BaSr5TiRu3SbO18 [R3] / r2SCAN meta-GGA / ΔE_f: -2.4 eV/atom